Relaxed structures from a DFT study of H2 adsorbed on Si-terminated NiSi2(111) precovered with 13.0 Si per nm²

They can include metastable forms and reference structures, such as a clean host or a free molecule. Learned potentials proposed many of the starting structures, and made any amorphous part.

A slab (H2Ni36Si87), relaxed in rev-vdW-DF2 with the first 54 atoms held:
125
Lattice="11.5344 0 0 -5.7672 9.9891 0 0 0 30" pbc="T T F"
Si 0 2.22 6
Si 3.845 2.22 6
Si 7.69 2.22 6
Si -1.922 5.55 6
Si 1.922 5.55 6
Si 5.767 5.55 6
Si -3.845 8.879 6
Si 0 8.879 6
Si 3.845 8.879 6
Ni 1.922 1.11 6.785
Ni 5.767 1.11 6.785
Ni 9.612 1.11 6.785
Ni 0 4.44 6.785
Ni 3.845 4.44 6.785
Ni 7.69 4.44 6.785
Ni -1.922 7.769 6.785
Ni 1.922 7.769 6.785
Ni 5.767 7.769 6.785
Si 0 0 7.57
Si 3.845 0 7.57
Si 7.69 0 7.57
Si -1.922 3.33 7.57
Si 1.922 3.33 7.57
Si 5.767 3.33 7.57
Si -3.845 6.659 7.57
Si 0 6.659 7.57
Si 3.845 6.659 7.57
Si 1.922 1.11 9.139
Si 5.767 1.11 9.139
Si 9.612 1.11 9.139
Si 0 4.44 9.139
Si 3.845 4.44 9.139
Si 7.69 4.44 9.139
Si -1.922 7.769 9.139
Si 1.922 7.769 9.139
Si 5.767 7.769 9.139
Ni 0 0 9.924
Ni 3.845 0 9.924
Ni 7.69 0 9.924
Ni -1.922 3.33 9.924
Ni 1.922 3.33 9.924
Ni 5.767 3.33 9.924
Ni -3.845 6.659 9.924
Ni 0 6.659 9.924
Ni 3.845 6.659 9.924
Si 0 2.22 10.709
Si 3.845 2.22 10.709
Si 7.69 2.22 10.709
Si -1.922 5.55 10.709
Si 1.922 5.55 10.709
Si 5.767 5.55 10.709
Si -3.845 8.879 10.709
Si 0 8.879 10.709
Si 3.845 8.879 10.709
Si 3.872 0.001 12.282
Si -1.897 3.316 12.281
Si 1.942 3.315 12.28
Si 5.805 3.313 12.28
Si -3.814 6.648 12.281
Si 0.022 6.646 12.284
Si 3.875 6.643 12.269
Si -5.74 9.985 12.275
Si 1.948 9.98 12.278
Ni 1.952 5.538 13.047
Ni 5.798 5.535 13.044
Ni 3.874 8.861 13.025
Ni 0.018 2.212 13.083
Ni 3.874 2.226 13.072
Ni 7.729 2.206 13.08
Ni -1.895 5.539 13.074
Ni -3.811 8.868 13.053
Ni 0.019 8.863 13.057
Si 1.945 1.097 13.845
Si 5.801 1.095 13.838
Si 1.956 7.769 13.832
Si 5.792 7.766 13.829
Si 9.642 1.071 13.889
Si 0.027 4.432 13.863
Si 3.875 4.443 13.85
Si 7.72 4.424 13.857
Si -1.894 7.764 13.874
Si 3.886 2.212 15.419
Si -1.88 5.524 15.442
Si 1.952 5.51 15.392
Si 5.83 5.505 15.392
Si 3.894 8.843 15.396
Si -3.821 8.878 15.415
Si 0.064 8.874 15.42
Si 0.003 2.189 15.456
Si 7.775 2.177 15.454
Ni 1.958 7.714 16.131
Ni 5.831 7.707 16.129
Ni 9.662 1.002 16.237
Ni 1.954 1.082 16.166
Ni 5.819 1.08 16.159
Ni 0.033 4.433 16.208
Ni 3.893 4.442 16.212
Ni 7.747 4.414 16.201
Ni -1.878 7.754 16.21
Si 3.89 0.021 16.918
Si 1.964 3.313 16.939
Si 5.814 3.306 16.939
Si -3.809 6.645 16.949
Si 9.658 3.22 16.988
Si 0.058 6.659 16.951
Si 3.892 6.689 16.956
Si 0.017 0.05 17.237
Si 7.766 0.06 17.237
Si 1.981 7.983 18.491
Si 5.808 7.977 18.488
Si 1.831 1.243 18.581
Si 5.972 1.248 18.581
Si 3.901 4.659 18.628
Si 7.826 4.682 18.648
Si -1.874 7.987 18.619
Si -0.027 4.684 18.65
Si 3.906 0.268 19.421
Si -1.868 3.334 19.364
Si 1.926 3.529 19.447
Si 5.879 3.529 19.443
Si -3.828 6.936 19.518
Si 0.082 6.94 19.523
Si 3.894 6.95 19.518
H 9.147 0.439 20.979
H 3.286 9.773 21.341

A slab (H2Ni36Si87), relaxed in rev-vdW-DF2 with the first 54 atoms held:
125
Lattice="11.5344 0 0 -5.7672 9.9891 0 0 0 30" pbc="T T F"
Si 0 2.22 6
Si 3.845 2.22 6
Si 7.69 2.22 6
Si -1.922 5.55 6
Si 1.922 5.55 6
Si 5.767 5.55 6
Si -3.845 8.879 6
Si 0 8.879 6
Si 3.845 8.879 6
Ni 1.922 1.11 6.785
Ni 5.767 1.11 6.785
Ni 9.612 1.11 6.785
Ni 0 4.44 6.785
Ni 3.845 4.44 6.785
Ni 7.69 4.44 6.785
Ni -1.922 7.769 6.785
Ni 1.922 7.769 6.785
Ni 5.767 7.769 6.785
Si 0 0 7.57
Si 3.845 0 7.57
Si 7.69 0 7.57
Si -1.922 3.33 7.57
Si 1.922 3.33 7.57
Si 5.767 3.33 7.57
Si -3.845 6.659 7.57
Si 0 6.659 7.57
Si 3.845 6.659 7.57
Si 1.922 1.11 9.139
Si 5.767 1.11 9.139
Si 9.612 1.11 9.139
Si 0 4.44 9.139
Si 3.845 4.44 9.139
Si 7.69 4.44 9.139
Si -1.922 7.769 9.139
Si 1.922 7.769 9.139
Si 5.767 7.769 9.139
Ni 0 0 9.924
Ni 3.845 0 9.924
Ni 7.69 0 9.924
Ni -1.922 3.33 9.924
Ni 1.922 3.33 9.924
Ni 5.767 3.33 9.924
Ni -3.845 6.659 9.924
Ni 0 6.659 9.924
Ni 3.845 6.659 9.924
Si 0 2.22 10.709
Si 3.845 2.22 10.709
Si 7.69 2.22 10.709
Si -1.922 5.55 10.709
Si 1.922 5.55 10.709
Si 5.767 5.55 10.709
Si -3.845 8.879 10.709
Si 0 8.879 10.709
Si 3.845 8.879 10.709
Si 3.872 0.001 12.282
Si -1.897 3.316 12.281
Si 1.942 3.315 12.28
Si 5.805 3.313 12.28
Si -3.814 6.648 12.281
Si 0.023 6.646 12.284
Si 3.875 6.643 12.269
Si -5.74 9.985 12.275
Si 1.948 9.98 12.278
Ni 1.952 5.539 13.047
Ni 5.798 5.535 13.044
Ni 3.874 8.861 13.025
Ni 0.018 2.212 13.082
Ni 3.874 2.225 13.072
Ni 7.729 2.206 13.081
Ni -1.895 5.539 13.074
Ni -3.81 8.868 13.053
Ni 0.02 8.863 13.058
Si 1.945 1.097 13.844
Si 5.801 1.095 13.839
Si 3.875 4.443 13.85
Si 1.956 7.769 13.832
Si 5.792 7.766 13.829
Si 9.642 1.071 13.889
Si 0.027 4.432 13.863
Si 7.72 4.424 13.857
Si -1.895 7.764 13.874
Si 3.886 2.212 15.419
Si -1.88 5.524 15.442
Si 1.952 5.511 15.393
Si 5.83 5.504 15.391
Si 3.894 8.843 15.397
Si -3.821 8.878 15.415
Si 0.064 8.874 15.421
Si 0.003 2.189 15.456
Si 7.776 2.177 15.454
Ni 1.958 7.715 16.133
Ni 5.831 7.707 16.128
Ni 9.663 1.002 16.238
Ni 1.954 1.081 16.166
Ni 5.819 1.079 16.16
Ni 0.034 4.433 16.207
Ni 3.892 4.441 16.212
Ni 7.747 4.414 16.201
Ni -1.879 7.754 16.21
Si 3.89 0.021 16.918
Si 1.964 3.313 16.939
Si 5.814 3.306 16.939
Si -3.81 6.645 16.949
Si 9.658 3.22 16.988
Si 0.058 6.659 16.951
Si 3.892 6.688 16.955
Si 0.017 0.05 17.237
Si 7.766 0.06 17.238
Si 1.982 7.984 18.494
Si 5.809 7.976 18.487
Si 1.83 1.243 18.581
Si 5.972 1.248 18.582
Si 3.9 4.657 18.628
Si 7.824 4.683 18.648
Si -1.874 7.987 18.619
Si -0.027 4.684 18.65
Si 3.905 0.269 19.421
Si -1.869 3.336 19.364
Si 1.926 3.529 19.448
Si 5.878 3.529 19.443
Si -3.828 6.936 19.52
Si 0.082 6.94 19.522
Si 3.895 6.948 19.517
H 9.652 0.408 20.968
H 3.879 9.729 21.318

A slab (H2Ni36Si87), relaxed in rev-vdW-DF2 with the first 54 atoms held:
125
Lattice="11.5344 0 0 -5.7672 9.9891 0 0 0 30" pbc="T T F"
Si 0 2.22 6
Si 3.845 2.22 6
Si 7.69 2.22 6
Si -1.922 5.55 6
Si 1.922 5.55 6
Si 5.767 5.55 6
Si -3.845 8.879 6
Si 0 8.879 6
Si 3.845 8.879 6
Ni 1.922 1.11 6.785
Ni 5.767 1.11 6.785
Ni 9.612 1.11 6.785
Ni 0 4.44 6.785
Ni 3.845 4.44 6.785
Ni 7.69 4.44 6.785
Ni -1.922 7.769 6.785
Ni 1.922 7.769 6.785
Ni 5.767 7.769 6.785
Si 0 0 7.57
Si 3.845 0 7.57
Si 7.69 0 7.57
Si -1.922 3.33 7.57
Si 1.922 3.33 7.57
Si 5.767 3.33 7.57
Si -3.845 6.659 7.57
Si 0 6.659 7.57
Si 3.845 6.659 7.57
Si 1.922 1.11 9.139
Si 5.767 1.11 9.139
Si 9.612 1.11 9.139
Si 0 4.44 9.139
Si 3.845 4.44 9.139
Si 7.69 4.44 9.139
Si -1.922 7.769 9.139
Si 1.922 7.769 9.139
Si 5.767 7.769 9.139
Ni 0 0 9.924
Ni 3.845 0 9.924
Ni 7.69 0 9.924
Ni -1.922 3.33 9.924
Ni 1.922 3.33 9.924
Ni 5.767 3.33 9.924
Ni -3.845 6.659 9.924
Ni 0 6.659 9.924
Ni 3.845 6.659 9.924
Si 0 2.22 10.709
Si 3.845 2.22 10.709
Si 7.69 2.22 10.709
Si -1.922 5.55 10.709
Si 1.922 5.55 10.709
Si 5.767 5.55 10.709
Si -3.845 8.879 10.709
Si 0 8.879 10.709
Si 3.845 8.879 10.709
Si 3.872 0.001 12.282
Si -1.897 3.316 12.281
Si 1.942 3.315 12.28
Si 5.805 3.313 12.28
Si -3.814 6.648 12.281
Si 0.022 6.646 12.284
Si 3.875 6.643 12.269
Si -5.74 9.985 12.275
Si 1.948 9.98 12.278
Ni 1.952 5.538 13.047
Ni 5.798 5.536 13.044
Ni 3.874 8.861 13.025
Ni 0.018 2.212 13.083
Ni 3.874 2.226 13.072
Ni 7.729 2.206 13.08
Ni -1.895 5.539 13.074
Ni -3.811 8.868 13.053
Ni 0.019 8.863 13.057
Si 1.945 1.097 13.844
Si 5.801 1.095 13.838
Si 1.956 7.769 13.831
Si 5.792 7.767 13.829
Si 9.642 1.071 13.889
Si 0.027 4.432 13.863
Si 3.875 4.444 13.851
Si 7.72 4.424 13.857
Si -1.894 7.765 13.874
Si 3.886 2.213 15.419
Si -1.88 5.524 15.442
Si 1.952 5.511 15.392
Si 5.831 5.505 15.392
Si 3.894 8.842 15.396
Si -3.821 8.878 15.415
Si 0.064 8.875 15.42
Si 0.003 2.189 15.456
Si 7.775 2.177 15.454
Ni 1.957 7.714 16.131
Ni 5.831 7.707 16.129
Ni 9.662 1.002 16.237
Ni 1.955 1.082 16.166
Ni 5.819 1.08 16.158
Ni 0.033 4.433 16.207
Ni 3.893 4.443 16.213
Ni 7.748 4.414 16.201
Ni -1.878 7.755 16.209
Si 3.89 0.022 16.919
Si 1.964 3.314 16.939
Si 5.814 3.306 16.939
Si -3.809 6.644 16.949
Si 9.658 3.22 16.988
Si 0.058 6.659 16.951
Si 3.892 6.69 16.957
Si 0.018 0.05 17.235
Si 7.765 0.06 17.237
Si 1.981 7.983 18.49
Si 5.808 7.977 18.488
Si 1.832 1.243 18.581
Si 5.971 1.248 18.58
Si 3.901 4.66 18.63
Si 7.826 4.681 18.648
Si -1.873 7.987 18.619
Si -0.027 4.682 18.65
Si 3.907 0.268 19.422
Si -1.868 3.331 19.364
Si 1.927 3.529 19.446
Si 5.879 3.529 19.443
Si -3.827 6.935 19.518
Si 0.083 6.938 19.522
Si 3.894 6.952 19.521
H 8.814 0.436 21.036
H 2.887 9.812 21.443

A slab (H2Ni36Si87), relaxed in rev-vdW-DF2 with the first 54 atoms held:
125
Lattice="11.5344 0 0 -5.7672 9.9891 0 0 0 30" pbc="T T F"
Si 0 2.22 6
Si 3.845 2.22 6
Si 7.69 2.22 6
Si -1.922 5.55 6
Si 1.922 5.55 6
Si 5.767 5.55 6
Si -3.845 8.879 6
Si 0 8.879 6
Si 3.845 8.879 6
Ni 1.922 1.11 6.785
Ni 5.767 1.11 6.785
Ni 9.612 1.11 6.785
Ni 0 4.44 6.785
Ni 3.845 4.44 6.785
Ni 7.69 4.44 6.785
Ni -1.922 7.769 6.785
Ni 1.922 7.769 6.785
Ni 5.767 7.769 6.785
Si 0 0 7.57
Si 3.845 0 7.57
Si 7.69 0 7.57
Si -1.922 3.33 7.57
Si 1.922 3.33 7.57
Si 5.767 3.33 7.57
Si -3.845 6.659 7.57
Si 0 6.659 7.57
Si 3.845 6.659 7.57
Si 1.922 1.11 9.139
Si 5.767 1.11 9.139
Si 9.612 1.11 9.139
Si 0 4.44 9.139
Si 3.845 4.44 9.139
Si 7.69 4.44 9.139
Si -1.922 7.769 9.139
Si 1.922 7.769 9.139
Si 5.767 7.769 9.139
Ni 0 0 9.924
Ni 3.845 0 9.924
Ni 7.69 0 9.924
Ni -1.922 3.33 9.924
Ni 1.922 3.33 9.924
Ni 5.767 3.33 9.924
Ni -3.845 6.659 9.924
Ni 0 6.659 9.924
Ni 3.845 6.659 9.924
Si 0 2.22 10.709
Si 3.845 2.22 10.709
Si 7.69 2.22 10.709
Si -1.922 5.55 10.709
Si 1.922 5.55 10.709
Si 5.767 5.55 10.709
Si -3.845 8.879 10.709
Si 0 8.879 10.709
Si 3.845 8.879 10.709
Si 3.872 0.001 12.282
Si -1.897 3.316 12.281
Si 1.942 3.315 12.28
Si 5.805 3.313 12.28
Si -3.814 6.648 12.281
Si 0.022 6.646 12.284
Si 3.876 6.643 12.269
Si -5.74 9.985 12.275
Si 1.948 9.98 12.278
Ni 1.952 5.539 13.047
Ni 5.798 5.536 13.045
Ni 3.874 8.861 13.025
Ni 0.018 2.212 13.083
Ni 3.873 2.227 13.072
Ni 7.729 2.206 13.08
Ni -1.895 5.539 13.074
Ni -3.811 8.868 13.053
Ni 0.019 8.863 13.057
Si 1.945 1.097 13.845
Si 5.801 1.095 13.838
Si 1.956 7.769 13.832
Si 5.792 7.767 13.829
Si 9.642 1.071 13.889
Si 0.028 4.432 13.863
Si 3.875 4.444 13.851
Si 7.72 4.425 13.857
Si -1.894 7.765 13.874
Si 3.885 2.214 15.419
Si -1.88 5.525 15.442
Si 1.952 5.511 15.393
Si 5.831 5.506 15.392
Si 3.894 8.843 15.396
Si -3.821 8.879 15.415
Si 0.064 8.875 15.42
Si 0.003 2.19 15.456
Si 7.775 2.177 15.454
Ni 1.958 7.715 16.131
Ni 5.831 7.708 16.129
Ni 9.662 1.002 16.237
Ni 1.955 1.083 16.166
Ni 5.818 1.081 16.158
Ni 0.033 4.434 16.208
Ni 3.893 4.444 16.213
Ni 7.748 4.414 16.201
Ni -1.878 7.755 16.21
Si 3.89 0.022 16.919
Si 1.964 3.314 16.939
Si 5.813 3.307 16.939
Si -3.809 6.645 16.948
Si 9.658 3.22 16.988
Si 0.058 6.66 16.951
Si 3.891 6.691 16.958
Si 0.018 0.051 17.236
Si 7.765 0.061 17.237
Si 1.982 7.984 18.491
Si 5.809 7.977 18.488
Si 1.832 1.244 18.581
Si 5.971 1.249 18.579
Si 3.901 4.661 18.63
Si 7.827 4.681 18.648
Si -1.873 7.988 18.619
Si -0.027 4.683 18.651
Si 3.907 0.269 19.423
Si -1.868 3.331 19.364
Si 1.927 3.53 19.447
Si 5.879 3.53 19.443
Si -3.827 6.935 19.517
Si 0.083 6.94 19.523
Si 3.894 6.954 19.521
H 8.663 0.453 21.076
H 2.722 9.837 21.491

A slab (H2Ni36Si87), relaxed in rev-vdW-DF2 with the first 54 atoms held:
125
Lattice="11.5344 0 0 -5.7672 9.9891 0 0 0 30" pbc="T T F"
Si 0 2.22 6
Si 3.845 2.22 6
Si 7.69 2.22 6
Si -1.922 5.55 6
Si 1.922 5.55 6
Si 5.767 5.55 6
Si -3.845 8.879 6
Si 0 8.879 6
Si 3.845 8.879 6
Ni 1.922 1.11 6.785
Ni 5.767 1.11 6.785
Ni 9.612 1.11 6.785
Ni 0 4.44 6.785
Ni 3.845 4.44 6.785
Ni 7.69 4.44 6.785
Ni -1.922 7.769 6.785
Ni 1.922 7.769 6.785
Ni 5.767 7.769 6.785
Si 0 0 7.57
Si 3.845 0 7.57
Si 7.69 0 7.57
Si -1.922 3.33 7.57
Si 1.922 3.33 7.57
Si 5.767 3.33 7.57
Si -3.845 6.659 7.57
Si 0 6.659 7.57
Si 3.845 6.659 7.57
Si 1.922 1.11 9.139
Si 5.767 1.11 9.139
Si 9.612 1.11 9.139
Si 0 4.44 9.139
Si 3.845 4.44 9.139
Si 7.69 4.44 9.139
Si -1.922 7.769 9.139
Si 1.922 7.769 9.139
Si 5.767 7.769 9.139
Ni 0 0 9.924
Ni 3.845 0 9.924
Ni 7.69 0 9.924
Ni -1.922 3.33 9.924
Ni 1.922 3.33 9.924
Ni 5.767 3.33 9.924
Ni -3.845 6.659 9.924
Ni 0 6.659 9.924
Ni 3.845 6.659 9.924
Si 0 2.22 10.709
Si 3.845 2.22 10.709
Si 7.69 2.22 10.709
Si -1.922 5.55 10.709
Si 1.922 5.55 10.709
Si 5.767 5.55 10.709
Si -3.845 8.879 10.709
Si 0 8.879 10.709
Si 3.845 8.879 10.709
Si 3.872 0.001 12.282
Si -1.897 3.316 12.281
Si 1.942 3.315 12.28
Si 5.805 3.313 12.28
Si -3.814 6.648 12.281
Si 0.022 6.646 12.284
Si 3.875 6.643 12.269
Si -5.74 9.985 12.275
Si 1.948 9.98 12.278
Ni 1.952 5.538 13.047
Ni 5.798 5.535 13.045
Ni 3.874 8.861 13.025
Ni 0.017 2.212 13.083
Ni 3.873 2.226 13.072
Ni 7.729 2.206 13.08
Ni -1.895 5.539 13.074
Ni -3.811 8.868 13.053
Ni 0.019 8.863 13.057
Si 1.945 1.097 13.845
Si 5.801 1.095 13.838
Si 1.956 7.769 13.832
Si 5.792 7.767 13.829
Si 9.642 1.071 13.889
Si 0.027 4.432 13.863
Si 3.875 4.444 13.851
Si 7.72 4.424 13.857
Si -1.894 7.765 13.874
Si 3.886 2.214 15.419
Si -1.88 5.525 15.442
Si 1.952 5.511 15.393
Si 5.831 5.505 15.392
Si 3.894 8.842 15.396
Si -3.821 8.879 15.415
Si 0.064 8.875 15.42
Si 0.003 2.189 15.456
Si 7.775 2.177 15.454
Ni 1.958 7.714 16.131
Ni 5.831 7.708 16.13
Ni 9.662 1.001 16.238
Ni 1.955 1.082 16.166
Ni 5.818 1.081 16.158
Ni 0.033 4.433 16.208
Ni 3.892 4.444 16.213
Ni 7.748 4.413 16.202
Ni -1.878 7.755 16.21
Si 3.89 0.022 16.919
Si 1.964 3.314 16.939
Si 5.813 3.306 16.939
Si -3.809 6.644 16.949
Si 9.658 3.22 16.988
Si 0.058 6.659 16.951
Si 3.891 6.69 16.958
Si 0.018 0.05 17.235
Si 7.765 0.061 17.238
Si 1.981 7.983 18.491
Si 5.808 7.976 18.488
Si 1.832 1.242 18.581
Si 5.97 1.248 18.579
Si 3.901 4.661 18.631
Si 7.827 4.68 18.648
Si -1.873 7.987 18.619
Si -0.028 4.681 18.65
Si 3.907 0.267 19.423
Si -1.868 3.328 19.365
Si 1.927 3.528 19.446
Si 5.878 3.529 19.443
Si -3.827 6.934 19.517
Si 0.083 6.937 19.522
Si 3.894 6.954 19.522
H 8.538 0.429 21.097
H 2.592 9.817 21.515
